First-principles data

1. MgAgP in F-43m, (110) surface, 4.3 Å film: DFT-PBEsol specific surface energy 0.7 J/m²
2. NbFePd14 in P4/mmm, neutral Pd vacancy (site 3 of 5), 32-atom cell: hybrid DFT (HSE06) N(E) within ~0.4 eV of E_F 0.537 states/eV per atom, spin polarization near the Fermi level -24.32 %, maximum spin magnetic moment on a single atom 3.882 Bohr magnetons
3. orthorhombic Ir7Nb5 in Pmm2, Ta on the Nb site (TaNb) (site 2 of 3), with 20% tantalum: DFT (r2SCAN) lattice constant a 2.828 angstrom, unit-cell edge length b 13.70 angstrom, lattice constant c 4.825 angstrom, mean distance between the dopant and its 12 nearest neighbours 2.820 angstrom, change in cell volume per atom 0.032 %
4. CuZrBr6 in C2, neutral Zr vacancy, 32-atom cell: rVV10 M_tot per cell 1.999 Bohr magnetons, maximum spin magnetic moment on a single atom 0.374 Bohr magnetons